Q: What does GGA-PBEsol give for Hf2N4ScSr in R-3m?
A: The K_0 is 202 GPa.

Task: estimate the r²SCAN result for CaSr2Zn2 in I4/mmm.
Answer: K_0 24 GPa

Task: estimate the r²SCAN result for Y2RuIr3 in R-3m.
Answer: K_0 202 GPa

Task: estimate the r²SCAN result for Ga5In3O12 in Ia-3d.
Answer: K_0 169 GPa